Formula  Case  Functional  Remark  Vertical charge-transition level from +2 to +1, measured from the m-HfO<sub>2</sub> valence-band maximum [eV]  Ionic relaxation energy in charge state +1 after a vertical transition from charge state +2 [eV]  1D configuration coordinate offset ΔQ, charge states +2/+1 [amu^½ Å]
Si on Hf's site near the interface of monoclinic HfO2(001) on amorphous SiO2  5.8 Å into the monoclinic HfO2 from interface 1, at a site bonded to 7 O  HSE06 hybrid DFT  one site in one model; a metastable level; includes a wider rearrangement of the stack; involves a charge at which the stack's own anions bond to each other; its depth differs with its charge; this method missed its lab check; includes rebonding  5.47  4.01  14.1